First-principles data

Cu in Fm-3m, Mg-F pair (Mg on Cu's site and F on Cu's site), 108 atoms in the defect-free supercell by r²SCAN (remark: not checked against measurements; only an order of magnitude, with no vibrational entropy) -> equilibrium log₁₀[c_pair/(c1 c2)] in dilute solution at 100 °C (c1 and c2 for unpaired atoms, all concentrations per host atom) 9.8, equilibrium log₁₀[c_pair/(c1 c2)] in dilute solution at 400 °C (c1 and c2 for unpaired atoms, all concentrations per host atom) 5.3